Calculated properties

Formula  Space group  Case  Method  Remark  Result
4H-tin(IV) sulfide  P6$_{3}$mc, #186  I-on-S substitution (IS) (site 2 of 2), substituted fraction x = 1/16  r²SCAN+D3(BJ)  -  substitution energy 0.73 eV
ThSi2-type yttrium disilicide  I4$_{1}$/amd, #141  Gd-on-Y substitution (GdY), substituted fraction x = 1/10  r2SCAN  -  substitution energy 0.01 eV
orthorhombic K$_{2}$Pd$_{3}$Se$_{4}$  Fddd, #70  neutral antisite Pd on the Se sublattice (PdSe), 36-atom cell, chemical potentials of the pure elements  rev-vdW-DF2  doubtful: it includes the strain energy of another functional's geometry  formation energy 2.02 eV
orthorhombic TiV$_{3}$  Cmcm, #63  (001) slab, thickness t = 4.2 Å  PET-OMat-S (machine-learned potential)  -  surface energy 1.97 J/m²
MgCdS2  P-4m2  -  TM  -  energy of mixing from CdS and MgS in the F-43m structure -1.971 meV/atom
tetragonal In$_{2}$Ga$_{2}$BAs$_{5}$  I-4m2, #119  (100) slab, thickness t = 7.9 Å  HSE06  -  theoretical smallest direct gap 0.923 eV
InGaNAs  Pmm2  -  r2SCAN  -  density of states within about 0.4 eV of the Fermi level 0.140 states/eV per atom
orthorhombic BaSn$_{2}$Te$_{3}$  Pmc2$_{1}$, #26  -  PBEsol  -  formation energy -0.74 eV per atom
RbCu2Br3  Cmcm  neutral Cu interstitial, 24-atom cell  r2SCAN  -  largest shift of a host atom 0.967 Å
tetragonal MgMnAu$_{2}$  P4/mmm, #123  -  PBEsol  -  lattice constant a 3.174 Å; lattice constant c 6.549 Å; density 11.91 g/cm³; mean distance to the nearest neighbour 2.754 Å; shortest distance between two atoms 2.729 Å
tetragonal Co$_{4}$Pt$_{5}$Zn  P4/mmm, #123  (110) slab, thickness t = 7.6 Å  WC  -  work function 4.97 eV
Li2Tl  Cmcm  Pb substituting for Tl, 1 in 12  AM05  -  density of states within about 0.4 eV of the Fermi level 0.286 states/eV per atom
orthorhombic CaHOF  Pmn2$_{1}$, #31  (100) slab, thickness t = 8.8 Å  HSE06  -  surface energy 0.80 J/m²
Ca$_{2}$Pd$_{4}$InSn  -  film, in (10-10) orientation,, with a thickness of about 8 Å  mBEEF  -  density of states within about 0.2 eV of the Fermi level 0.461 states/eV per atom
monoclinic Ba$_{2}$In$_{3}$Bi$_{2}$  C2/m, #12  (100) slab, thickness t = 5.8 Å  HSE06  doubtful: the k-mesh, or the interpolation on it, may be too coarse  work function 3.15 eV
RbLiO  Pnma  (010) surface, 8.7 Å film  WC  -  electron affinity 0.56 eV